Simulation summary

- ordered Ga0.25Al0.75P in P-43m, cubic, vanadium at the Al position, atomically ordered alloy: r2SCAN meta-GGA distance between V and its nearest neighbor P in the +1 charge state 2.34 angstrom, displacement of V from the lattice site in charge state +1 0.01 angstrom, distance between V and its nearest neighbor P in the 0 charge state 2.39 angstrom, displacement of V from the lattice site in charge state 0 0.01 angstrom, distance between V and its nearest neighbor P in the -1 charge state 2.41 angstrom, displacement of V from the lattice site in charge state -1 0.11 angstrom